Computed values

Compound  System  Method  Remark  Result
gaseous AlCl2(NHtBu)  name: (tert-butylamido)dichloroaluminium  G0W0@ωB97X-D3(BJ)//ωB97X-D3(BJ)  -  binding energy of occupied level 1, counted from the highest, with levels of like energy grouped 9.5 eV
H2* on H-precovered Ru(10-15), 14.8 H nm⁻²  A = 1.35 nm²  rev-vdW-DF2  an adsorbed state may be short-lived; it may split as it lands; the layer has a lower arrangement that the search missed  net atoms-in-molecules (AIM) charge of the adsorbate -0.02 e; ΔΦ (after minus before adsorption) -0.25 eV; largest harmonic frequency of the adsorbed species 2532 cm^-1
cassiterite (tin(IV) oxide)  substitutional Cr on the Sn site (Cr(Sn)), charge -1, spin 3/2, about D2h symmetry, nucleus: O with 3 Sn at 2.06 Å, 3.81 Å from the atom with the most spin, mean of 4 alike  DFT-HSE06  -  ¹⁷O HFC principal value A_ii (lowest in magnitude) -0.74 MHz; principal component of A(¹⁷O) with the second-largest magnitude -0.89 MHz; largest-magnitude principal value of the ¹⁷O hyperfine tensor -1.46 MHz; core-polarisation term of the isotropic ¹⁷O HFCC 0.07 MHz
amorphous In-Zn oxide (In:Zn = 1:1)  O atom (bonded to 3 In and 1 Zn at 2.05 to 2.31 Å), defect-free, quenched sample 7  r2SCAN with semicore states  such values missed their lab check; a learned potential made the glass  ¹⁷O quadrupole coupling constant (C_Q) -1.94 MHz
adsorbed atomic H on Si-terminated NbSi2(10-12) precovered with 13.7 × 10¹⁴ O atoms/cm²  A = 1.53 nm²  RPBE//rev-vdW-DF2  the same calculation in rev-vdW-DF2 missed its lab check on clean surfaces; the surface itself rearranges; the layer rearranges into a lower form than its reference; may include a further rebuilding of the surface  E_f [reference species: H2(g)] -0.28 eV; adsorption energy penalty vs. the clean surface (positive = weaker binding) 0.03 eV
dissociation of adsorbed HI into adsorbed H and I on Mo(110) with 2.7 preadsorbed CH2CHCH2 per nm²  A = 1.12 nm²  harmonic transition-state theory on RPBE//rev-vdW-DF2  any barrier to entering the layer is left out  log10(s_r) at 300 °C, with s_r the reactive sticking coefficient without blocking by the layer -4.3
amorphous In-Zn-O with In:Zn = 1:3  Zn atom (bonded to 4 O; 3.49 Å from the defect) at an O vacancy (charge +2; the missing O was bonded to 2 In and 1 Zn; nearest metals In at 2.4 Å, In at 2.4 Å, Zn at 2.7 Å, Zn at 3.0 Å and Zn at 3.4 Å)  DFT-r2SCAN  such values missed their lab check; a learned potential made the glass  C_Q (e²qQ/h) of ⁶⁷Zn -22.0 MHz; electric-field-gradient (EFG) asymmetry η 0.30
gaseous Ir(O)H2  name: dihydridooxoiridium  G0W0@ωB97X-D3(BJ)//ωB97X-D3(BJ)  not checked against measurements  binding energy of occupied level 7, counted from the highest, with levels of like energy grouped 13.0 eV; binding energy of occupied level 8, counted from the highest, with levels of like energy grouped 13.0 eV; binding energy of occupied level 9, counted from the highest, with levels of like energy grouped 13.8 eV; binding energy of occupied level 10, counted from the highest, with levels of like energy grouped 14.3 eV; binding energy of occupied level 11, counted from the highest, with levels of like energy grouped 14.7 eV; binding energy of occupied level 12, counted from the highest, with levels of like energy grouped 14.9 eV
parallel bilayer of CdCl2 on GaSe midway between AbbA BcA and AbbA CaB stacking  registry given bottom first, anions in caps, strained to a shared lattice constant a  rev-vdW-DF2  not checked against measurements  Δφ (electrostatic potential in vacuum, above minus below) 32.6 mV
oxygen vacancy (V_O) in the vicinity of the HfO2/Ge(001) interface  0.2 Å into the amorphous HfO2 from interface 2, the lower (001) face of Ge against HfO2, at a site bonded to 2 Ge + 1 Hf  HISS  one site in one model; one charge is only metastable; includes a wider rearrangement of the stack; the same calculation in HSE06 missed its lab check  Fermi energy relative to the Ge VBM at which charge states 0 and -1 are equally stable 1.90 eV; Fermi energy relative to the Ge VBM at which charge states 0 and -2 are equally stable 1.49 eV
reaction Rh(Cp)* → Rh(cyclo[CCHCHCHCH])* + H* on Rh(100)  -  optB88-vdW//rev-vdW-DF2  the same calculation in rev-vdW-DF2 missed its lab check  transition-state energy relative to the adsorbed reactant 0.97 eV
uncoated beta-Ga2O3(010)  ordered monolayer of the phosphonic acid C8H19O3P (R-PO(OH)2 → RPO3H* + H*, R = octyl, H* on a surface anion), coverage 2.91 molecules nm⁻², 2 per surface cell  optB88-vdW on rev-vdW-DF2 geometries  this kind of calculation missed its lab check; such changes were mostly too negative; protons moved, so the layer isn't quite the equation's product; includes a rearrangement of the surface  work function shift ΔΦ on coating (vacuum-level step, excluding band bending) -1.08 eV